Simulation summary

## gas-phase dissociative electron attachment e⁻ + HfH(vinyl)3 → HfH(vinyl)2 + C2H3⁻
ωB97M-V//ωB97X-D3(BJ) results
remark: not checked against measurements
thermochemical threshold energy at 0 K: 3.08 eV

## intermediate in the aqueous cleavage of the Sn-O bond of Sn(OH)3-OGa(OH)2(H2O) (a cluster model of an oxide of In, Ga, Zn or Sn, such as IGZO or ITO) by F⁻, 3 further explicit waters, etchant at 1 mol/L, a path on which the metal first binds the new group; at this point: with the bond whole and a new group other than water on the metal
ωB97M-V/SMD//B3LYP-D4 results
Sn-O Wiberg bond order (bond to the leaving group): 0.37
intrinsic atomic orbital charge on the central Sn: 1.99 e
intrinsic atomic orbital charge on the leaving O: -0.85 e
Sn-F Wiberg bond order (new bond): 0.45